Computed values

ordered Ge0.5Sn0.5O2 [Cmmm], ε_[010] = +1.5%, uniaxial
functional: PBEsol
lattice constant a: 6.464 Å
lattice constant b: 6.661 Å
lattice constant c: 3.046 Å
density: 6.465 g/cm³
mean distance to the nearest neighbour: 1.933 Å
shortest distance from Sn to its first shell of neighbours: 2.030 Å

WReO6 [P4cc], at 2.5 GPa
functional: PBEsol
lattice constant a: 5.338 Å
lattice constant c: 7.551 Å
density: 7.192 g/cm³
mean distance to the nearest neighbour: 1.878 Å
mean distance from the Re site to its 5 nearest neighbours: 1.875 Å

ordered Sn0.75Ge0.25Se2 [P2/m], ε_[100] = +1%, uniaxial
functional: PBE+D3(BJ)
lattice constant a: 6.622 Å
lattice constant b: 3.783 Å
lattice constant c: 11.89 Å
density: 5.914 g/cm³
mean distance to the nearest neighbour: 2.678 Å
shortest distance from Ge to its first shell of neighbours: 2.614 Å

GaIn2As3 [Cmcm], at 2 gigapascals
functional: PBEsol
lattice constant a: 4.253 Å
lattice constant b: 24.65 Å
lattice constant c: 5.606 Å
density: 5.923 g/cm³
mean distance to the nearest neighbour: 2.558 Å
shortest distance from In to its first shell of neighbours: 2.654 Å

ZrSn4S8Se2 [P3m1]
functional: PBE+D3(BJ)
lattice constant a: 3.695 Å
lattice constant c: 29.16 Å
density: 4.723 g/cm³
mean distance to the nearest neighbour: 2.600 Å
shortest distance from Se to its first shell of neighbours: 2.687 Å
longest distance from Se to its first shell of neighbours: 2.687 Å

TiMoGe2Si2 [C2]
functional: PBEsol
lattice constant a: 4.760 Å
lattice constant b: 8.371 Å
lattice constant c: 4.926 Å
density: 6.655 g/cm³
mean distance to the nearest neighbour: 2.548 Å
β of the conventional cell: 118.6 °

BN [P-6m2], at 2 gigapascals
functional: rVV10
lattice constant a: 2.512 Å
lattice constant c: 6.349 Å
density: 2.376 g/cm³
mean distance to the nearest neighbour: 1.450 Å
shortest distance from B to its first shell of neighbours: 1.450 Å
longest distance from B to its first shell of neighbours: 1.450 Å
measured: BN (phase not stated) at ambient pressure: density 2.27 g/cm³ (theoretical full density, non-cubic form); BN (α, hexagonal, P-6m2) at ambient pressure: a = 2.504, c = 6.661 Å

ordered W0.25Mo0.75N [P3m1]
functional: LDA
lattice constant a: 2.818 Å
lattice constant c: 22.55 Å
density: 11.30 g/cm³
mean distance to the nearest neighbour: 2.133 Å
shortest distance from W to its first shell of neighbours: 2.109 Å
longest distance from W to its first shell of neighbours: 2.181 Å

SmVP4 [Pbam]
functional: PBE
lattice constant a: 8.746 Å
lattice constant b: 13.35 Å
lattice constant c: 3.638 Å

Cd6Hg2MgZnTe10 [Pm], biaxially strained by -1% in the (001) plane
functional: PBE
lattice constant a: 7.971 Å
lattice constant b: 4.606 Å
lattice constant c: 19.27 Å
density: 5.785 g/cm³
mean distance to the nearest neighbour: 2.813 Å
shortest distance from Te to its first shell of neighbours: 2.691 Å

Ba2LaNbO6 [C2/m], -3.6% biaxial strain in the (001) plane
functional: PBEsol
lattice constant a: 10.06 Å
lattice constant b: 5.823 Å
lattice constant c: 6.206 Å
density: 6.553 g/cm³
mean distance to the nearest neighbour: 2.158 Å
shortest distance from Ba to its first shell of neighbours: 2.656 Å

Cd2MnSeTe2 [Imm2]
functional: PBEsol
lattice constant a: 4.456 Å
lattice constant b: 4.467 Å
lattice constant c: 18.51 Å
density: 5.535 g/cm³
mean distance to the nearest neighbour: 2.671 Å
shortest distance from Mn to its first shell of neighbours: 2.534 Å

α-GaPO4 [P3121]
functional: PBE
lattice constant a: 5.010 Å
lattice constant c: 11.26 Å
density: 3.353 g/cm³
mean distance to the nearest neighbour: 1.596 Å
shortest distance from Ga to its first shell of neighbours: 1.840 Å
longest distance from Ga to its first shell of neighbours: 1.848 Å
measured: a = 4.901, c = 11.048 Å (α-quartz homeotype, single crystal, 298 K), density 3.57 g/cm³ (α-quartz homeotype, single crystal, 298 K)

NaCl-type LaTe
functional: PBE
lattice constant a: 6.484 Å
density: 6.494 g/cm³
mean distance to the nearest neighbour: 3.242 Å
measured: a = 6.43 Å (NaCl structure, X-ray powder diffraction), density 6.68 g/cm³ (cubic, theoretical density)

NbVN2 [Pmm2]
functional: PBE
lattice constant a: 2.776 Å
lattice constant b: 2.868 Å
lattice constant c: 4.940 Å
density: 7.258 g/cm³
mean distance to the nearest neighbour: 2.136 Å
shortest distance from N to its first shell of neighbours: 2.111 Å

MnFe2Al2O7 [Cc]
functional: PBE+U
lattice constant a: 13.45 Å
lattice constant b: 9.482 Å
lattice constant c: 5.324 Å
β of the conventional cell: 111.2 °